DFT results

rev-vdW-DF2 run on O-transfer step from adsorbed OBO to the Rh(111) surface, OBO* → BO* + O* finished: breaking O-B bond distance at the TS = 1.92 Å, magnitude of the imaginary vibrational wavenumber at the saddle point, slab kept rigid = 410 cm^-1, transition-state net Bader charge of the adsorbate = -0.74 e, ZPE correction to the forward barrier = -0.05 eV
PBE0-D3(BJ)//ωB97X-D3(BJ) run on the gas-phase dissociative electron attachment e⁻ + InEtCl → InCl + C2H5⁻ (remark: not checked against measurements) finished: thermochemical threshold at 0 K = 0.85 eV
LAK on r2SCAN geometries run on a-InGaO (In:Ga = 1:2), O atom (bonded to 1 In and 2 Ga; 2.83 Å from the defect) at interstitial H (charge -1; as H on metal; nearest metals Ga at 1.8 Å, In at 1.9 Å, In at 2.7 Å, Ga at 2.9 Å and Ga at 3.4 Å) (remark: such values missed their lab check; a learned potential made the glass; usually not the lowest form at this charge) finished: ¹⁷O quadrupolar coupling constant C_Q = 4.02 MHz
LAK on r2SCAN geometries run on a-InGaZnO₄ (cooling rate 3 K/ps), Ga atom (bonded to 4 O; to 5 O without the defect; 2.44 Å from the defect) at interstitial H (charge -1; as a hydroxyl; nearest metals Ga at 2.4 Å, Ga at 2.4 Å, Zn at 2.5 Å, In at 3.1 Å and In at 3.2 Å) (remark: such values missed their lab check; a learned potential made the glass; metals trap two of the electrons, and in HSE06 such forms are almost never as stable as charge +1; includes a lasting rearrangement of the glass) finished: ⁷¹Ga quadrupolar coupling constant C_Q = 25.7 MHz
harmonic transition-state theory on r2SCAN+rVV10//rev-vdW-DF2 run on the reaction cyclo[CCHCHCHCH]* → cyclo[CCCHCHCH]* + H* on Al/Sc-terminated Al3Sc(111) precovered with 13.8 Al per nm², 1.16 nm² cell (remark: the same calculation in rev-vdW-DF2 missed its lab check on clean surfaces' barriers; the surface itself rearranges; an adsorbed state may be short-lived) finished: log10 of the reverse rate constant in s⁻¹ at 300 °C, per site at unit coverages = 6.3
DFT (r2SCAN) run on ZnO (P63mc) with Al on 2.08% of the Zn sites (8.8×10²⁰ cm⁻³), periodic array of neutral dopants, at the undoped r2SCAN lattice (remark: the same calculation in HSE06 missed its lab check) finished: spin–orbit coupling (SOC) correction to the optical mass for rigid-band filling of the pure host to the same electron density = 0.0 %
r2SCAN+rVV10 run on O2 adsorbed on bare NiAl(110), coverage 1.08 per nm², reacted: split into 2 × O (on Al and Ni), 1 O-O bond opened finished: nonlocal dispersion contribution to the adsorption energy = -0.14 eV
transition-state theory on r2SCAN+rVV10 run on Ru(0001) (clean surface), reaction HfCl4 → HfCl3* + Cl*, 1.01 nm² cell, gas at 10 Pa (remark: this method missed its lab check on sticking probabilities; the saddle may be that of another motion) finished: Arrhenius activation energy of the reaction from the adsorbed state at 250 °C = 0.09 eV, log10 of the attempt frequency for reaction from the adsorbed state in s⁻¹ at 250 °C = 12.7, log10[k(250 °C)/s⁻¹] for the adsorbed precursor state reacting = 11.7, log10 of the rate constant of the reverse reaction in s⁻¹ at 250 °C = 11.6, base-10 logarithm of the per-site forward rate in s⁻¹ at 250 °C, assuming no reverse reaction = 4.1
r2SCAN+rVV10 run on individual ruthenium adatom on a two-monolayer pseudomorphic niobium film on W(110) (remark: the added element's arrangement is assumed) finished: shortest distance to an Nb atom at the most stable adsorption site = 2.40 Å, vertical distance above the outermost atom of the clean surface, at the minimum-energy site = 1.75 Å, atoms-in-molecules (AIM) charge at the lowest-energy site = -0.88 e, adatom local spin magnetic moment, magnitude, by Hirshfeld analysis at the energetically most favorable site = 0.00 Bohr magnetons
PBEsol on HSE06 geometries run on silicon, platinum substitutional, charge -1, spin 1/2, about C1 symmetry, nucleus: Pt with 4 Si at 2.31 to 2.34 Å, part of the defect and with the most spin (remark: not the lowest state that a search found; the ground state is unsure) finished: integrated spin magnetization in the atom's Voronoi volume = 0.143 electrons
transition-state theory on RPBE//r2SCAN+rVV10 run on otherwise H-terminated 4H-SiC(0001̄) with bilayer steps, reaction SiH3* → SiH2* + H* (decomposition of an adsorbed fragment; the group's H moves to a surface Si atom that is two bonds from its site) at two neighbouring atoms of a step's edge (Si-SiH3 and bare Si), 2.62 nm² cell (remark: r2SCAN+rVV10 missed its lab check on barriers) finished: log10(k/s⁻¹) at 1100 °C = 11.2, log10(k/s⁻¹) at 1350 °C = 11.4, log10(k/s⁻¹) at 1600 °C = 11.6
ωB97M-V/SMD//B3LYP-D4 run on water-induced Ga–O bond scission in aqueous Ga(OH)₂(H₂O)-OGa(OH)₂(H₂O) (a molecular model of Ga₂O₃), 3 further explicit waters, in pure water, hydrolysis (remark: this method missed its lab check; includes the metal's uptake of water; the metal may hold too few waters; forms with a further bridge, which can be much lower, were left out) finished: electronic energy change on forming the reactant complex from the isolated reactants = -71.3 kJ/mol, ZPE-uncorrected electronic energy of the Ga–O scission saddle point relative to the separated-reactant limit = -45.1 kJ/mol, E_elec(PC) rel. to isolated reactants = -61.2 kJ/mol
LC-ωPBE-D3(BJ)/SMD//B3LYP-D4 run on the aqueous cleavage of the Si-Si bond of SiH3-SiH3 (a cluster model of silicon) by HF, 3 further explicit waters, etchant at 1 mol/L, an alternative to the lowest path found, direct path with no adduct (remark: this method missed its lab check) finished: Gibbs energy of activation at 25 °C taken as the largest increase from the reactants or any preceding minimum = 124.6 kJ/mol
r2SCAN+rVV10 run on aluminum (100) surface, bare before adsorption, with 12.6 × 10¹⁴ Cl atoms/cm² adsorbed, 1.27 nm² cell (remark: a rebuilt layer, which a real surface needn't reach; from a provisional projection) finished: average ICOHP of the intact Al–Al back bonds before surface modification, for a lifted surface Al that binds 4 added Cl = -2.57 eV, ⟨ICOHP⟩ of intact backbonds to Al after modification (lifted surface Al bound to 4 added Cl) = -0.30 eV
RPBE ΔSCF on r2SCAN+rVV10 geometries run on CoSi₂(111) (bare, Si-Co-Si termination), surface Co atom (bonded to 7 Si, and to Hf of the adsorbate; 0.5 Å below the adsorbate-free surface's top heavy atom) beside intact adsorbed HfCl4, coverage 0.91 per nm² (remark: its lab check passed, but had no case like this; its calibration, in a metal, may not carry over; at best metastable, as a reacted form is lower) finished: Co 2p3/2 BE (vs. E_F, one-point calibration to experiment) = 778.75 eV
r2SCAN on HSE06 geometries run on zinc(II) oxide, substitutional silver on the zinc site, charge +1, spin 1, about Cs symmetry finished: summed spin population Σρ(Ag) = 0.54 electrons, summed spin population Σρ(O) = 1.33 electrons, summed spin population Σρ(Zn) = 0.14 electrons
transition-state theory on r2SCAN+rVV10 run on amorphous Si₃N₄ with 4.3×10¹⁴ cm⁻² NH₂ and 4.3×10¹⁴ cm⁻² NH, reaction [C5H7O2]* + HfCpCl3 → Cl* + [C5H7O2]Hf(C5H5)Cl2 (HfCpCl3 = trichloro(cyclopentadienyl)hafnium) at a full inhibitor layer of acetylacetone (enol) (bound by Hacac + NH2* → C5H7O2* + NH3; 3.4 per nm²), less one molecule per cell,, 1.16 nm² cell, gas at 10 Pa (remark: not checked against measurements; its edge-sharing tetrahedra may be unusually reactive; one patch of a glass that a learned potential made; the slab has a lower form; with estimated vibrations) finished: log₁₀ of the net reaction rate per surface site (s⁻¹) at 150 °C, side reactions ignored = -19.8, log₁₀ of the net reaction rate per surface site (s⁻¹) at 250 °C, side reactions ignored = -16.8, log₁₀ of the net reaction rate per surface site (s⁻¹) at 350 °C, side reactions ignored = -14.7
DFT (r2SCAN) run on amorphous In₂O₃, In atom (bonded to 6 O; 2.89 Å from the defect) at interstitial H (charge -1; as H on metal; nearest metals In at 1.8 Å, In at 1.9 Å, In at 2.8 Å, In at 2.9 Å and In at 3.5 Å) (remark: such values missed their lab check, which had only other elements; a learned potential made the glass; usually not the lowest form at this charge) finished: ¹¹⁵In quadrupole coupling C_Q (eQV_zz/h) = 174 MHz, quadrupolar asymmetry parameter η_Q = 0.62
RPBE//rev-vdW-DF2 run on reaction 1/4 [CuCl]4(g) + 1/2 N2H4(g) → Cu(s) + 1/2 NHNH(g) + HCl(g) (remark: this method missed its lab check, putting depositions too far uphill) finished: ΔE_el for the reaction = 0.69 eV, reaction free energy at 200 °C with each gas at 1 bar = 0.13 eV, reaction free energy at 300 °C with each gas at 1 bar = 0.05 eV, reaction free energy at 400 °C with each gas at 1 bar = -0.04 eV
ωB97M-V//ωB97X-D3(BJ) run on reaction TiClI⁺(g) → TiI(g) + Cl⁺(g) (remark: not checked against measurements) finished: reaction energy for dissociation at 0 K = 9.91 eV
scalar-relativistic PBE0 run on an isolated pair of neutral As and Te atoms, lowest electronic state found, relative to the separate atoms (remark: not checked against measurements) finished: interatomic potential at 1.4 Å = 35.78 eV, interatomic potential at 1.5 Å = 22.77 eV, interatomic potential at 1.6 Å = 13.77 eV, interatomic potential at 1.8 Å = 3.426 eV, interatomic potential at 2 Å = -1.072 eV, interatomic potential at 2.2 Å = -2.657 eV
ωB97M-V//r2SCAN+rVV10 run on H₂S(ads) on diamond(111) with one C–H bond per topmost C atom, coverage 1.14 per nm², intact (remark: not checked against measurements) finished: E_ad (negative values indicate attraction to the surface) = -0.17 eV
PBE0-D3(BJ)//ωB97M-V run on gas-phase reaction BH2(nPr) → BH3 + propene (remark: the same calculation in ωB97M-V missed its lab check; the saddle lies below the separated products) finished: enthalpy of activation at 298 K (one step) = 72.3 kJ/mol
r2SCAN-D4//ωB97X-D3(BJ) run on the gas-phase reaction MoO2Br2 + Si(NH2)4 → MoO2(NHSi(NH2)3)Br + HBr, second reactant: a molecular model of an amino group; surface modeled: silicon nitride (remark: not checked against measurements; the saddle lies below the separated products; another of the model's groups binds in the highest saddle, which may lie too low) finished: enthalpy of activation at 298 K (singlet pathway, from separated reactants) = -13.0 kJ/mol
PBE0-D3(BJ)//ωB97X-D3(BJ) run on H⁺ ejection from gaseous (CF₃)₂C=CH₂ under electron impact (products: (CF₃)₂CCH + H⁺ + 2 e⁻), parent molecule: hexafluoroisobutene finished: thermochemical threshold at 0 K = 18.35 eV
LAK ΔSCF on r2SCAN geometries run on non-crystalline In–Ga–Zn oxide with [In]:[Ga]:[Zn] = 5:1:3, Zn atom (neighbours O at 1.93, 2.01, 2.09 and 2.17 Å; nearest metal Zn at 2.92 Å; 2.03 Å from the defect) at an O vacancy (charge +2; the missing O was bonded to 1 In, 1 Ga and 2 Zn; nearest metals Zn at 2.0 Å, Zn at 2.3 Å, In at 2.6 Å, Ga at 2.9 Å and Ga at 3.2 Å) (remark: not checked against measurements; a learned potential made the glass; includes a lasting rearrangement of the glass; without the cell's charged background, about 0.2 eV higher per unit of positive charge) finished: E_B(Zn 2p) − ⟨E_B(Zn 2p, defect-free film)⟩ = 0.53 eV
hybrid DFT (HSE06) run on ordered Hf₀.₅Zr₀.₅O₂ (space group No. 7), hafnium–oxygen divacancy (V_Hf–V_O), polar orthorhombic phase, Hf and Zr in alternate (001) planes, charge -3, spin 1/2, on the O site with 2 Hf and 1 Zr at a mean 2.11 Å, about C1 symmetry, nucleus: Zr with 6 O at 2.02 to 2.28 Å, with the most spin (remark: hardly checked against measurements for such a metal; much of the isotropic part may be the PAW potential's error; the isotropic part is numerically unsure by about 3 MHz; the orbital term is left out, and may be large; the isotropic part lacks core polarization) finished: ⁹¹Zr principal hyperfine coupling constant of smallest magnitude = -104 MHz, intermediate-magnitude principal value of the ⁹¹Zr hyperfine tensor = -115 MHz, ⁹¹Zr principal hyperfine coupling constant of largest magnitude = -150 MHz
hybrid DFT (HSE06) run on N vacancy with added F near the interface of pseudomorphic Al0.25Ga0.75N on GaN(0001), 1.6 Å into the GaN from interface 1, the Ga face, (0001), of GaN against Al0.25Ga0.75N (remark: one site in one model) finished: total spin magnetic moment (q = 0) = 0.00 Bohr magnetons, distance from the F atom to its nearest bonded neighbor, Ga, in the 0 charge state = 1.917 Å, IAO-based partial atomic charge on F at total charge 0 = -0.45 e
transition-state theory on r2SCAN+rVV10 run on clean (100) surface of TiN, reaction Ru(EtCp)(dmpd) → Ru(dmpd)* + EtCp* (Ru(EtCp)(dmpd) = (2,4-dimethylpentadienyl)(ethylcyclopentadienyl)ruthenium) at a full inhibitor layer of acetic acid (bound by AcOH → C2H3O2* + ½ H2; 5.6 per nm²), 1.78 nm² cell, gas at 10 Pa (remark: not checked against measurements; a surface atom is drawn up, over an unknown barrier; from a constrained structure, not a true saddle; its electronic state is in doubt; with estimated vibrations) finished: log10 of the attempt frequency for reaction from the adsorbed state in s⁻¹ at 250 °C = 13.9, log10[k(250 °C)/s⁻¹] for the adsorbed precursor state reacting = -50.2
r2SCAN on r2SCAN+rVV10 geometries run on hydroxylated monoclinic ZrO2(-111), with 4.5 bridging OH per nm², C atom (bonded to 2 O and C) of intact adsorbed acetic acid, coverage 0.75 per nm² (remark: at best metastable, as a reacted form is lower; a bond of the surface opens) finished: atoms-in-molecules (AIM) charge on C in the ground state = 1.63 e
B2GP-PLYP-D3(BJ)//ωB97X-D3(BJ) run on gas-phase dissociative attachment (e + La(NH₂)₃ → NH₂ + La(NH₂)₂⁻) (remark: not checked against measurements) finished: thermochemical threshold at 0 K = 3.34 eV
DFT (LDA) run on a bilayer of H-MoSTe (Te-Mo-S from the bottom) on MoSe2 in AbA CbC stacking, sites lettered from the bottom, anions in capitals, strained to a common lattice (remark: not checked against measurements) finished: E_VBM − E_vac (top side) = -6.191 eV, CB edge position vs. top vacuum level = -5.279 eV